Computed values

C$_9$H$_{12}$N$_2$O$_5$ (P2$_1$, #4) by r2SCAN+rVV10 → electrons per atom (filled shells, C 2p) 2.7, band centre from the valence band top (filled shells, C 2p) -4.41 eV, electrons per atom (filled shells, H 1s) 0.6, band centre from the valence band top (filled shells, H 1s) -5.67 eV, electrons per atom (filled shells, O 2p) 4.7, band centre from the valence band top (filled shells, O 2p) -2.92 eV